{"formula": "AuNi2Pd6", "sg": "C2/m, no. 12", "xc": "DFT-r2SCAN", "mean Bader charge (Ni) [e]": 0.38, "mean Bader charge (Pd) [e]": -0.09, "mean Bader charge (Au) [e]": -0.19}
{"formula": "Ir2Mg2Si", "sg": "Immm, no. 71", "case": "193Ir Mössbauer spectrum", "xc": "DFT-r2SCAN", "quadrupole splitting (Ir) [mm/s]": -6.25, "field gradient Vzz (Ir) [×10²¹ V/m²]": -40.5, "field gradient's asymmetry (Ir)": 0.09}
{"formula": "MoNi4Pt3", "sg": "I4/mmm, no. 139", "xc": "DFT-r2SCAN", "Curie Weiss temperature [K]": 56}
{"formula": "amorphous Ca0.8Ge0.2O1.2 on SiGe", "xc": "DFT-r2SCAN", "remark": "a learned potential made the glass; this method failed its lab check", "insulator density [g/cm³]": 3.182, "insulator's optical permittivity": 3.059}